When an O atom (bonded to 1 Ga and 2 Zn; to 2 Ga and 1 Zn without the defect; 3.43 Å from the defect) at interstitial H (charge -1; as a hydroxyl; nearest metals Ga at 2.5 Å, In at 2.7 Å, In at 2.9 Å, In at 2.9 Å and Zn at 3.0 Å) in InGaZnO4 (amorphous) is calculated with r2SCAN (remark: not checked against measurements; a learned potential made the glass; it may ionize in a larger cell; metals trap two of the electrons, and in HSE06 such forms are almost never as stable as charge +1; includes a lasting rearrangement of the glass; without the cell's charged background, about 0.2 eV higher per unit of positive charge; with the core hole its sign may differ), the initial-state O 1s binding-energy shift (relative to its element's mean in the defect-free film) is -0.24 eV and the initial-state O 1s binding-energy shift (relative to the same atom without the defect) is -0.67 eV.